{"formula": "4H-SiC", "case": "interstitial Mo atom, most favourable atomic arrangement for each defect charge", "xc": "HSE06", "remark": "not checked against measurements", "relaxation volume ΔV_rel of the 0 charge state [Å³]": 13.9, "strain derivative of the formation energy in charge state 0 under tensile biaxial strain in the (001) plane [meV/%]": -518, "strain derivative of the defect formation energy under uniaxial tension along [100], charge state 0 [meV/%]": -205}
{"formula": "bixbyite In2O3", "sg": "Ia-3", "case": "Si on In's site next to interstitial O, in its lowest form at each charge", "xc": "r2SCAN", "remark": "not checked against measurements", "Ω_rel for q = +1 with EF at the valence-band maximum [Å³]": -3.9, "ΔV_rel (q = +1, EF = EC) [Å³]": 1.5, "minimum dE_f/dε over defect orientations for biaxial tensile strain in the (001) plane, q = +1, EF at the VBM [meV/%]": 15, "largest (most positive) strain derivative of the formation energy among defect orientations, (001) biaxial tension, charge state +1, Fermi level at the valence band maximum [meV/%]": 79, "minimum ∂E_form/∂ε over orientations, uniaxial tension along [110] with lateral relaxation, charge state +1, Fermi level at Ev [meV/%]": -39, "upper limit over orientations of the formation energy vs. tensile strain slope, uniaxial stress along [110], charge +1, Fermi energy at the valence band edge [meV/%]": 58}
{"formula": "cubic nickel silicide NiSi2", "sg": "Fm-3m", "case": "interstitial Co atom", "xc": "r2SCAN", "remark": "the real crystal may never be dilute in its defects", "relaxation volume in a 192-site supercell [Å³]": 4.5, "shortest defect–Si distance [angstrom]": 2.40, "net atomic charge of the Co defect atom from Bader analysis [e]": -0.16}
{"formula": "hexagonal Ge", "sg": "P6_3/mmc", "case": "substitutional silicon atom occupying the germanium site at the (0001) stacking fault of type I3 (T2), charge state 0", "xc": "r2SCAN (VASP)", "V_rel (far from the fault) [Å³]": -3.2}
{"formula": "zincblende SiGe", "case": "complex formed by P at the Ge position and P at the Si position, chemically ordered alloy, most stable configuration at every charge state", "xc": "HSE06", "remark": "not checked against measurements", "relaxation volume ΔV_rel of the 0 charge state [Å³]": -1.7, "strain derivative of the formation energy in charge state 0 under tensile biaxial strain in the (001) plane [meV/%]": 12, "strain sensitivity of the defect formation energy under [110] uniaxial tensile stress, signed minimum over orientations (q = 0) [meV/%]": -60, "rate of change of the formation energy with uniaxial-stress tensile strain along [110], q = 0, highest value over orientations [meV/%]": 71}
{"formula": "hcp Ru", "sg": "P63/mmc", "case": "Cu on Ru's site next to a vacancy of Ru, in the lowest form on its migration path", "xc": "PBEsol", "remark": "this method missed its lab check", "V_rel [Å³]": -5.1}
{"formula": "beta-Ga2O3", "sg": "C2/m", "case": "N on O's site next to interstitial H, in its lowest form at each charge", "xc": "r2SCAN", "remark": "the pair may not be bound; not checked against measurements", "Ω_rel for q = +2 with EF at the valence-band maximum [Å³]": 5.8, "ΔV_rel (q = +2, EF = EC) [Å³]": 20.3, "sensitivity of the defect formation energy to biaxial tensile strain in the (001) plane, charge state +2, electron chemical potential at the VBM [meV/%]": -234, "dE_f/dε (uniaxial stress ∥ [100], tensile ε > 0, q = +2, EF = E_VBM) [meV/%]": -113}
{"formula": "PdSi", "sg": "Pnma", "case": "Si on Pd's site paired with interstitial Pd, lowest such form found", "xc": "r2SCAN", "relaxation volume in a 96-site supercell [Å³]": 20.7, "net atomic charge of antisite Si from Bader analysis [e]": 0.28, "net atomic charge of interstitial Pd from Bader analysis [e]": -0.97}
{"formula": "alpha-quartz SiO2", "case": "interstitial Pt atom, most favourable atomic arrangement for each defect charge", "xc": "r2SCAN", "remark": "not checked against measurements", "Ω_rel for q = +1 with EF at the valence-band maximum [Å³]": 16.5, "ΔV_rel (q = +1, EF = EC) [Å³]": 31.4}
{"formula": "monoclinic HfO2", "sg": "P21/c", "case": "N on O's site next to interstitial H, in its lowest form at each charge", "xc": "HSE06", "remark": "not checked against measurements", "relaxation volume ΔV_rel of the 0 charge state [Å³]": 1.4, "strain derivative of the formation energy in charge state 0 under tensile biaxial strain in the (001) plane [meV/%]": -88, "strain derivative of the defect formation energy under uniaxial tension along [100], charge state 0 [meV/%]": -10}
{"formula": "cubic Al", "sg": "Fm-3m", "case": "Mg_Al at the (111) intrinsic stacking fault", "xc": "r2SCAN (VASP)", "V_rel (far from the fault) [Å³]": 5.3}
{"formula": "cubic Ag", "sg": "Fm-3m", "case": "Cu–vacancy pair, at the lowest point of the migration energy curve", "xc": "PBEsol", "remark": "a rival form or path lies close; this method missed its lab check", "V_rel [Å³]": -10.1}
{"formula": "wurtzite GaN", "sg": "P6_3mc", "case": "interstitial Ar atom, at the lowest point of the migration energy curve", "xc": "HSE06", "remark": "not checked against measurements", "relaxation volume ΔV_rel of the 0 charge state [Å³]": 21.2}
{"formula": "hexagonal La2O3", "sg": "P-3m1", "case": "complex formed by N at the O position and an O vacancy defect, at the lowest point of the migration energy curve", "xc": "PBEsol", "remark": "a rival form or path lies close; not checked against measurements", "Ω_rel for q = -1 with EF at the valence-band maximum [Å³]": 8.9, "ΔV_rel (q = -1, EF = EC) [Å³]": 8.6}
{"formula": "diamond cubic Si", "sg": "Fd-3m", "case": "B on Si's site next to interstitial Mn, in its lowest form at each charge", "xc": "HSE06", "relaxation volume ΔV_rel of the 0 charge state [Å³]": -10.2, "(dE_f/dε_∥)_min over orientations, (001) biaxial strain, tension positive, q = 0 [meV/%]": 66, "(dE_f/dε_∥)_max over orientations, (001) biaxial strain, tension positive, q = 0 [meV/%]": 85, "strain sensitivity of the defect formation energy under [110] uniaxial tensile stress, signed minimum over orientations (q = 0) [meV/%]": 20, "rate of change of the formation energy with uniaxial-stress tensile strain along [110], q = 0, highest value over orientations [meV/%]": 47}
{"formula": "wurtzite AlN", "sg": "P6_3mc", "case": "Mn at the Al position, most favourable atomic arrangement for each defect charge", "xc": "r2SCAN", "remark": "not checked against measurements", "relaxation volume ΔV_rel of the 0 charge state [Å³]": 2.7, "strain derivative of the formation energy in charge state 0 under tensile biaxial strain in the (001) plane [meV/%]": -120, "strain derivative of the defect formation energy under uniaxial tension along [100], charge state 0 [meV/%]": -43}